According to DFT-LDA, bismuthinite (Bi₂S₃) in #62 has a calculated band gap of 1.23 eV. As measured, it has a band gap of 1.3 eV (orthorhombic). According to HISS, Zr₆CrSb₂ in #189 (-1% uniaxial strain along [1-100]) has a calculated band gap of 0.00 eV. At the HSE level, Be₃Mg₃SeTe₅ in #156 shows a calculated band gap of 2.85 eV. According to DFT-LDA, C22H12Se4 in P-1 (on the lattice of C22H12S4) has a calculated band gap of 1.27 eV. According to r²SCAN+D3(BJ), LiSc₂BiO₆ in #146 (R3 order with 100% unlike pairs) has a calculated band gap of 2.57 eV. According to HSE, V₃Re₄Si in #47 has a calculated band gap of 0.00 eV. According to r²SCAN, Sc₃CuO in #63 has a calculated band gap of 0.00 eV. According to TASK, CuAg₃Zn₂Si₂S₈ in #1 (+2% uniaxial strain along [010]) has a calculated band gap of 2.50 eV. At the HSE level, BaCaPb in #62 (-1% biaxial strain in the (100) plane) shows a calculated band gap of 0.66 eV. At the DFT-LDA level, Ta₃Mn₂Pd in #123 shows a calculated band gap of 0.00 eV. At the BEEF-vdW level, Sr₃MoO₆ in #14 shows a calculated band gap of 2.38 eV. According to r²SCAN+D3(BJ), stannite Ag₂ZnSnS₄ has a calculated band gap of 0.66 eV. According to GGA-PBEsol, ZrRuFeSn in #129 has a calculated band gap of 0.00 eV. According to vdW-DF2, ordered Hf₀.₈Ti₀.₂SSe in #156 (+2% biaxial strain in the (0001) plane, other dimensions held) (remark: doubtful: the gap is so narrow that the bands may be crossed or inverted) has a calculated band gap of 0.11 eV. According to HSE06+D3(BJ), orthorhombic I has a calculated band gap of 1.47 eV. Measurements on it find a band gap of 1.3 eV. At the HSE06+D3(BJ) level, C₃H₅NTe₂ in #2 (on the lattice of C3H5NSe2) shows a calculated band gap of 2.18 eV. At the optPBE-vdW level, CoRh2Pd2 in I4/mmm (on the lattice of CoPt2Pd2) shows a calculated band gap of 0.00 eV. According to PBEsol+SOC, Cu5Fe in Cmmm has a calculated band gap of 0.00 eV. At the HSE level, HfNb₂In in #123 shows a calculated band gap of 0.00 eV. At the rVV10 level, TiTa2NbS8 in P2/m (+1.8% shear strain between [100] and [001]) shows a calculated band gap of 0.00 eV. At the HSE level, WZn₆ in #225 shows a calculated band gap of 0.00 eV. According to HSE, Fr₂TeCl₆ in #225 (+2.4% biaxial strain in the (110) plane) has a calculated band gap of 3.63 eV. At the HSE12s level, Cs₂FeF₆ in #164 (spins alternating (10-11) planes) shows a calculated band gap of 2.12 eV. At the MVS level, RbLiIrCl₆ in #149 (on the lattice of CsLiIrCl6) shows a calculated band gap of 0.00 eV.